Calculated properties

At the a fit to the RPA's screening (on r2SCAN's bands) level, monoclinic Na₂HgGeO₄ [#15] shows an inverse screening length of 1.27 Å⁻¹.
At the r²SCAN level, SrTaSbO6 [P312] shows an electron self-trapping energy of 0.23 eV, an electron polaron level depth (E_CBM − ε_pol) of 1.42 eV and an energy gain from electron self-localization on a metal or metalloid atom of 0.23 eV.
At the r²SCAN level, the (100) surface plane of monoclinic ZnGaF₅ [#15] shows a γ_surf of 0.56 J/m².
At the r²SCAN level, the (001) surface plane of orthorhombic Ta₂NiRu [#63] shows a work function of 4.40 eV.
At the r²SCAN level, the (001) surface of RhTa7Nb7ReO40 [Cm] shows a γ_surf of 0.70 J/m².
At the LDA level, the (101) surface plane of tetragonal Sc₄NbGe₃ [#140] shows a γ_surf of 1.74 J/m².
At the r²SCAN level, the (113) surface plane of tetragonal Ta₂NiRh₂Ir₃ [#115] (no spin) shows a work function of 4.80 eV.
At the HSE06 level, NdTaO4 [I41/a] (remark: 4f levels left out) shows a calculated direct band gap of 6.41 eV.